formula, space group, system, functional, remark, result
Si in place of Hf paired with a vacancy of O at the 180° domain wall on (100) in polar orthorhombic (Pca21) Hf0.5Zr0.5O2, -, "with the tetragonal pattern reversed and the polar layers in register, cations ordered in planes that alternate along c, charge 0, defect at (0, 0, 0) and (0.25, -0.25, 0.25) of the non-polar parent's cell, 3-fold O site, one defect per 51 Å² of wall", HSE06 on r²SCAN+rVV10 geometries, not checked against measurements; the defect partly reverses its neighbours, size of its energy difference between the two domains 0.031 eV
H loss from SiH2Cl2* to give SiHCl2* and H* on the Si-terminated (10-12) facet of NbSi2 already carrying 13.7 Si adatoms per nm², -, cell cross-section 1.53 nm^2, r²SCAN+rVV10//rev-vdW-DF2, not checked against measurements; the surface itself rearranges; the layer has a lower arrangement that the search missed, reaction energy (each species adsorbed separately) -1.12 eV
reaction Al(iPr-amd)(CH3)* → Al(CH3)* + iPr-amd* on Al/Cu-terminated θ-CuAl2(101), -, "iPr-amd: N,N'-diisopropylacetamidinate", harmonic transition-state theory on rev-vdW-DF2, this method missed its lab check on barriers; the surface itself rearranges, "log10 of the forward rate constant in s⁻¹ (200 °C) -1.7; log10 of the forward rate constant in s⁻¹ (300 °C) 0.7; log10 of the forward rate constant in s⁻¹ (400 °C) 2.4; log10 of the backward rate constant in s⁻¹ (300 °C, per site at unit coverages) 2.7"
θ-Al2O3, C2/m, "Si_Al–H_i, charge +1, spin 1/2, on the Al site with 4 O at a mean 1.77 Å, about C1 symmetry, nucleus: O with 1 Si at 1.66 Å and 2 Al at 1.91 to 1.96 Å, 2.16 Å from the atom with the most spin", DFT-HSE06, this charge is never the stable one, isotropic ¹⁷O hyperfine coupling a -53.7 MHz; axial ¹⁷O hyperfine coupling b (A∥ = a + 2b) -10.0 MHz; net spin on the atom (in its Voronoi cell) 0.057 electrons; net s spin on the atom (in its PAW sphere) 0.006 electrons; net p spin on the atom (in its PAW sphere) 0.045 electrons
gaseous BH3(OH2), -, name: aquatrihydridoboron, binary-encounter-Bethe (BEB) theory on G0W0 levels//ωB97X-D3(BJ), this method missed its lab check, peak total electron-impact ionization cross section 5.89 Å²
N substituting for O near the a-HfO2/a-In3GaZn2O8 interface, -, "2.6 Å from interface 1 in a-In3GaZn2O8, coordinated by 3 In and 1 Zn", TASK, one site in one model; shallow levels aren't counted; includes a wider rearrangement of the stack; a more oxidized form may be more stable; its depth differs with its charge, stable charge with the Fermi level at the VBM of amorphous In3GaZn2O8 5 e; stable charge with the Fermi level at the CBM of amorphous In3GaZn2O8 -1 e
reaction MoO2(acac)2* → MoO2(acac)* + acac* on Mo(110) precovered with 14.3 Al per nm², -, "1.75 nm² cell, acac: acetylacetonate", harmonic transition-state theory on RPBE//rev-vdW-DF2, "the barrier may be too high, as the path starts above the reactants' lowest state; a lower path, on which other bonds change too, may exist; only an estimate, as no saddle converged; may be too fast, as any rise to the separated fragments isn't counted; further bonds break past the saddle", log10 of the forward rate constant in s⁻¹ (200 °C) 1.1; log10 of the forward rate constant in s⁻¹ (300 °C) 3.4; log10 of the forward rate constant in s⁻¹ (400 °C) 5.0; log10 of the reaction probability per collision from the gas (300 °C) -0.3
amorphous In-Zn mixed oxide with a molar In-to-Zn ratio of 1:5, -, "Zn atom (bonded to 3 O and 1 H; to 4 O without the defect; 1.72 Å from the defect) at an O vacancy holding two H (charge +2; as one H on metal and a hydroxyl; the missing O was bonded to 4 Zn; nearest metals Zn at 1.7 Å, Zn at 2.0 Å, Zn at 2.2 Å, Zn at 2.6 Å and In at 3.1 Å)", DFT-r2SCAN, such values missed their lab check; a learned potential made the glass; includes a lasting rearrangement of the glass, quadrupole coupling C_Q of ⁶⁷Zn 18.4 MHz; field-gradient asymmetry η 0.84
GeS2 glass, -, "reaction S-S + HCl → S-Cl + H-S of one molecule with one S-S bond, at one 2.06 Å bond picked for a low transition state, with the attacked S bonded to 1 S and 1 Ge, and the leaving S to 2 S at an angle of 107° to the bond", PBE0-D3(BJ) on r²SCAN+rVV10 geometries, a learned potential made the glass; the highest of 3 saddles; a higher saddle may lie on the way, calculated gap of the cell at Γ (at the transition state) 3.21 eV
InGaZnO4 glass, -, "reaction Ga-O + CH3OH → Ga-OCH3 + H-O of one molecule with one Ga-O bond, lowest located in a site search for this bond type", PBE0-D3(BJ) on r²SCAN+rVV10 geometries, the same calculation in r2SCAN+rVV10 missed its lab check on reaction energies; a learned potential made the glass; the search is unsure in glasses with a metal, "reaction energy (from the free gas and the empty glass, negative if favourable) 0.10 eV"
O vacancy near the interface in HfO2/SiO2/Si(110), -, "0.4 Å into the amorphous SiO2 from interface 3, the second interface of SiO2 with HfO2, total charge 0, reaction: Si-Si + H2 → Si-H + H-Si", HSE06 + transition-state theory with a kT/h prefactor, one path at one site in one model; not checked against measurements, log10 of the zero-point-corrected reverse rate per second (at 125 °C) -17.3; log10 of the zero-point-corrected reverse rate per second (at 400 °C) -4.7
P on Si's site near the interface of SiO2 on Si(001), -, 2.7 Å into the Si from interface 1, DFT-r2SCAN, one site in one model; shallow levels aren't counted; includes a wider rearrangement of the stack, stable charge with the Fermi level at the VBM of Si 1 e; stable charge with the Fermi level at the CBM of Si 0.00 e
"NbO(OH)2-NHNbO(OH)2 + H2O reaction (aq, Nb–N cleavage, cluster model of oxidized Nb nitride surface)", -, "hydrolysis pathway, in pure water, 3 extra water molecules treated explicitly", r²SCAN-D4/SMD//B3LYP-D4, "this method missed its lab check; the change with temperature is unreliable; the metal has fewer neighbors than in many solids, so may react far more easily than its film; the metal may hold too few waters; ωB97M-V's barriers on metals are below measured ones; forms with a further bridge, which can be much lower, were left out", "log10 of the Eyring rate per bond in s⁻¹ (80 °C, in pure water) 8.7; log10 of the Eyring rate per bond in s⁻¹ (160 °C, in pure water) 9.6"
"aluminum and molybdenum co-doped tetragonal-phase HfO2 (P42/nmc), at 6.25% and 3.12% of cation sites, respectively", -, "stress-free, Hf29Al2MoO64 SQS supercell, one configuration", HSE06 on r²SCAN+rVV10 geometries, "not checked against measurements; the tetragonal cell is distorted, and is tetragonal only on average", highest filled level relative to the polar Pca21 phase's (aligned at the anions) -0.16 eV; lowest empty level relative to the polar Pca21 phase's (aligned at the anions) 0.30 eV
gaseous Au(OH), -, name: hydroxogold, binary-encounter-Bethe (BEB) theory on G0W0 levels//ωB97X-D3(BJ), not checked against measurements, total electron-impact ionization cross section at 70 eV 9.06 Å²; total electron-impact ionization cross section at 100 eV 9.01 Å²; total electron-impact ionization cross section at 200 eV 7.49 Å²; total electron-impact ionization cross section at 500 eV 4.59 Å²; total electron-impact ionization cross section at 1000 eV 2.84 Å²
Ti, P6_3/mmc, selenium on the titanium sublattice at the γus configuration for (10-10) slip by 1/3[-12-10], DFT-r2SCAN, this method probably overstates the magnetism, magnetic moment of Se (on the site nearest the fault plane) 0.04 μB; magnetic moment of Se (far from the fault) 0.00 μB
GaAlAs2 (P-4m2) doped with silicon to 3.4×10²⁰ cm⁻³ (1.56% of the arsenic sites), -, "neutral dopants arranged periodically in an ordered alloy, fixed undoped r2SCAN cell, without spin-orbit interaction", DFT-r2SCAN, not checked against measurements, shift of the valence band edge on doping (aligned at the host's cores) 0.084 eV; spectral weight kept by the valence band edge 89 %; share of the valence band edge on Si 4.8 %; shift of the conduction band edge on doping (aligned at the host's cores) 0.028 eV; spectral weight kept by the conduction band edge 99 %; share of the conduction band edge on Si 0.2 %
amorphous In-Zn mixed oxide with a molar In-to-Zn ratio of 1:1, -, "In atom (bonded to 5 O; 3.90 Å from the defect) at an O vacancy holding one H (charge +1; as H on metal; the missing O was bonded to 1 In and 3 Zn; nearest metals In at 1.8 Å, Zn at 2.1 Å, Zn at 2.3 Å, Zn at 3.1 Å and Zn at 3.3 Å)", DFT-r2SCAN, "such values missed their lab check, which had only other elements; a learned potential made the glass; includes a lasting rearrangement of the glass; the sign means little, as η is near 1", quadrupole coupling C_Q of ¹¹⁵In -292 MHz; field-gradient asymmetry η 0.94
aqueous protolytic equilibrium [Sc(H3SiO4)(H2O)5]²⁺ ⇄ [Sc(H3SiO4)(OH)(H2O)4]⁺ + H⁺, -, "ligand, in any protonation state: silicate", ωB97M-V/C-PCM//B3LYP-D4 with no outer waters and a literature proton hydration energy, the same calculation in ωB97M-V/SMD missed its lab check; a structure keeps a stray imaginary mode, pKa at 25 °C -1.7
SiCH3 adsorbed on the Si/Ti termination of Ti5Si3(0001), -, -, rev-vdW-DF2, this method missed its lab check; the program warned about an electronic state, "formation energy (against CH4(g), SiH4(g) and H2(g)) -0.66 eV"
"Si dangling bond (Ge, O, Si back bonds) near the interface in HfO2/SiO2/Si0.5Ge0.5(001) strained to match Si", -, "0.4 Å into the Si0.5Ge0.5 from interface 4, the lower (001) face of Si0.5Ge0.5 against SiO2, total charge 0, reaction: among the atoms of Si• + HF, a step that breaks Hf-F and forms Si-F", RPBE, one path at one site in one model; the products have a lower arrangement; not checked against measurements, energy of the final state relative to the neutral dangling bond alone and HF in the gas -0.68 eV
H_i near the Al2O3/InP(001) interface with In termination, -, "1.7 Å into the InP from interface 2, the lower cation-terminated (001) face of InP against Al2O3, bonded to 1 P at charge +1, bonded to 1 P at charge -1", DFT-HSE06, one site in one model; one charge is only metastable; its depth differs with its charge; this method missed its lab check; includes rebonding, mass-weighted displacement ΔQ between the charge states (+1/-1) 14.0 amu^½ Å
monolayer MoS2, -, "one impact of a neutral 50 eV Ar atom, projectile launched 55° from the normal, aimed to miss one top-layer sulfur atom by 1.18 Å and another by 1.53 Å, 0 K substrate, depths taken from the highest host atom, negative above it", r²SCAN molecular dynamics, "one trajectory, not a mean", depth of the projectile (at 26.5 fs) -1.45 Å; depth of the projectile (at 27.5 fs) -1.40 Å; depth of the projectile (at 41.7 fs) -1.11 Å; depth of the projectile (at 58.2 fs) -1.53 Å; depth of the projectile (at 80 fs) -2.75 Å; depth of the projectile (at 96 fs) -3.79 Å
rhombohedral Bi2Se3, R-3m, La on Bi's site, DFT-HSE06, -, "distance from the La atom to its nearest neighbour, Se (charge 0) 2.96 Å; displacement of the La atom from the lattice site (charge 0) 0.01 Å"